Simulation summary

W3CrB3 (space group Cmcm) by DFT-r2SCAN -> nearest-neighbour B–B distance 1.86 Å, Cr–B nearest-neighbor distance 2.13 Å, W–B nearest-neighbor distance 2.31 Å